First-principles data

With DFT-HSE06, we obtain for the carbon interstitial (C_i) in the vicinity of the Si(001)–SiO2 interface (structural model 2) (1.3 Å into Si from interface 1, 3 Si bonds at q = +1, 3 Si bonds at q = -2) (remark: one site in one model; shallow levels aren't counted) a charge state of lowest formation energy over the whole Si band gap of 0.00 e.
With DFT-r2SCAN, we obtain for an O vacancy near the interfaces of Hf0.5Zr0.5O2 over SiO2 on Si(001) (2.2 Å deep in a-SiO2 on the lower Si(001) face, interface 4, 2 Si neighbours) (remark: one site in one model; shallow levels aren't counted) a charge state of lowest formation energy over the whole Si band gap of 0.00 e.